Calculated properties

Formula	Case	Theory	Remark	Result
N substituting for Si close to the interface of SiO2 with the polar 4H-SiC surfaces	in 4H-SiC, 0.6 Å from C-face SiO2/4H-SiC(000-1) interface 2, site coordinated by 4 C	TASK	one site in one model; includes a wider rearrangement of the stack; the same calculation in HSE06 missed its lab check	effective electron correlation energy, U_eff, of the defect in charge state 0 0.47 eV; effective electron correlation energy, U_eff, of the defect in charge state -1 1.96 eV; effective electron correlation energy, U_eff, of the defect in charge state -2 -0.36 eV
O vacancy near the o-HfO2(100)/a-SiO2 interface	site with 1 Hf and 1 Si neighbors in amorphous SiO2, 0.6 Å away from interface 1	HSE06	one site in one model; this method missed its lab check	effective electron correlation energy, U_eff, of the defect in charge state +1 -1.37 eV; effective electron correlation energy, U_eff, of the defect in charge state 0 2.87 eV